First-principles data

* CdIn$_2$Sc (#123): optPBE-vdW calculated bandgap 0.00 eV
* CdPb$_4$S$_2$Te$_3$ (#8), at 4 GPa: HSE06 hybrid DFT calculated bandgap 0.75 eV
* AuBa$_2$Co (#160): r2SCAN meta-GGA calculated bandgap 0.00 eV
* Ag$_2$BaS$_2$SeSnTe (#1): DFT (PBEsol) calculated bandgap 0.58 eV